Calculated properties

the relaxation of a second structure type (r2SCAN+rVV10) run on CuAlTe2 [I-42d] finished: ΔEg (DFT) for the transition to the α-NaFeO2-type phase = -1.70 eV, volumetric change ΔV/V on adopting the α-NaFeO2 structure type = -18.1 %
the relaxation of a second structure type (r2SCAN+rVV10) run on chalcopyrite LiInTe2 finished: ΔEg (DFT) for the transition to the α-NaFeO2-type phase = -1.93 eV, volumetric change ΔV/V on adopting the α-NaFeO2 structure type = -17.7 %
the relaxation of a second structure type (r2SCAN) run on Ga2GeSe [I-42d, #122] finished: ΔEg (DFT) for the transition to the α-NaFeO2-type phase = -0.84 eV, volumetric change ΔV/V on adopting the α-NaFeO2 structure type = -17.3 %
the relaxation of a second structure type (r2SCAN) run on Ga2GeS [I-42d, #122] finished: ΔEg (DFT) for the transition to the α-NaFeO2-type phase = -1.18 eV, volumetric change ΔV/V on adopting the α-NaFeO2 structure type = -17.1 %
the relaxation of a second structure type (r2SCAN) run on CaGeN2 [I-42d] finished: ΔEg (DFT) for the transition to the α-NaFeO2-type phase = -1.07 eV, volumetric change ΔV/V on adopting the α-NaFeO2 structure type = -14.6 %
the relaxation of a second structure type (r2SCAN) run on chalcopyrite TlCuS2 [I-42d] finished: ΔEg (DFT) for the transition to the α-NaFeO2-type phase = 0.00 eV, volumetric change ΔV/V on adopting the α-NaFeO2 structure type = -16.1 %
the relaxation of a second structure type (r2SCAN+rVV10) run on chalcopyrite LiAlTe2 finished: ΔEg (DFT) for the transition to the α-NaFeO2-type phase = -2.20 eV, volumetric change ΔV/V on adopting the α-NaFeO2 structure type = -18.6 %
the relaxation of a second structure type (r2SCAN) run on chalcopyrite CdSiAs2 [I-42d] finished: ΔEg (DFT) for the transition to the α-NaFeO2-type phase = -1.09 eV, volumetric change ΔV/V on adopting the α-NaFeO2 structure type = -18.0 %